| crystal | system | method | remark | result |
|---|---|---|---|---|
| bare Ru(0001) | reaction Ru(C6H6)(chd) → C12H13Ru* + H* (by C-H scission; Ru(C6H6)(chd) = (benzene)(1,3-cyclohexadiene)ruthenium) at a full inhibitor layer of bis(dimethylamino)dimethylsilane (bound by SiMe2(NMe2)2 → SiC6H17N2* + ½ H2; 1.9 per nm²), less one molecule per cell,, 1.57 nm² cell | optB88-vdW//r2SCAN+rVV10 | not checked against measurements | final-state energy with products adsorbed, relative to reactants at infinite separation -2.01 eV |
| bare Mo(110) | reaction Si(OH)(OtBu)3 → Si(OH)(OtBu)2* + OtBu* (Si(OH)(OtBu)3 = tris(tert-butoxy)(hydroxy)silane), 1.12 nm² cell | optB88-vdW//r2SCAN+rVV10 | not checked against measurements | reaction energy from the separated reactants to the adsorbed products, with the surface annealed -2.96 eV |